Simulation summary

Q: What does r2SCAN meta-GGA give for dolomite calcium magnesium carbonate (at 600 K)?
A: The ω at 50% κph accumulation (100 nm grains) is 104 cm^-1 and the ω at 90% κph accumulation (100 nm grains) is 262 cm^-1.

Task: estimate the r2SCAN meta-GGA result for tetragonal Na5Y4Si4O16F (I-4).
Answer: minimum Si–O interatomic distance 1.62 angstrom, minimum Y–O interatomic distance 2.26 angstrom, minimum Na–O interatomic distance 2.33 angstrom and minimum Y–F interatomic distance 2.50 angstrom

Task: estimate the r2SCAN meta-GGA result for hexagonal CuGe (P63/mmc).
Answer: ħω_max 35 meV

Q: What does r²SCAN+rVV10 give for monoclinic Rb3FeS3 (P21/c) (at 300 K)?
A: The median free path of the heat carriers is 6.3 nm, the v_median of heat-carrying phonons is 1.4 km s⁻¹ and the median phonon lifetime (heat-carrying modes) is 4.3 ps.

Task: estimate the r²SCAN+rVV10 result for orthorhombic Sr2ZnAs2 (Ibam).
Answer: rms vibrational amplitude of Sr in the a direction at 298 K 0.108 angstrom, rms displacement of Sr along the b axis at 298 K 0.102 angstrom, r.m.s. amplitude of thermal vibration of Sr along the c-axis at T = 298 K 0.105 angstrom, rms vibrational amplitude of Zn in the a direction at 298 K 0.101 angstrom, rms displacement of Zn along the b axis at 298 K 0.107 angstrom and r.m.s. amplitude of thermal vibration of Zn along the c-axis at T = 298 K 0.101 angstrom

Q: What does r²SCAN+U give for rhombohedral Mn2ZrSnO6 (R3)?
A: The per-axis rms displacement of Mn atoms from equilibrium at 298 K is 0.080 angstrom, the per-axis rms displacement of Zr atoms from equilibrium at 298 K is 0.060 angstrom, the per-axis rms displacement of Sn atoms from equilibrium at 298 K is 0.056 angstrom and the per-axis rms displacement of O atoms from equilibrium at 298 K is 0.079 angstrom.

Q: What does r2SCAN meta-GGA give for monoclinic Ti2NbC (C2/m)?
A: The highest lattice vibrational frequency is 712 cm^-1, the phonon band centre is 316 cm^-1, the ΘD from the first moment of the phonon DOS is 607 K, the max. phononic bandgap width is 180 cm^-1, the zero-point energy is 58.8 meV atom⁻¹ and the isochoric specific heat capacity (298 K) is 0.399 J/(g K).

Q: What does HSE06 + spin-orbit coupling give for holes in pabstite (BaSnSi3O9)?
A: The S at carrier concentration 1e+18 cm⁻³ and T = 900 K is 790 uV/K, the S at carrier concentration 1e+19 cm⁻³ and T = 900 K is 592 uV/K, the S at carrier concentration 1e+20 cm⁻³ and T = 900 K is 393 uV/K and the S at carrier concentration 1e+21 cm⁻³ and T = 900 K is 195 uV/K.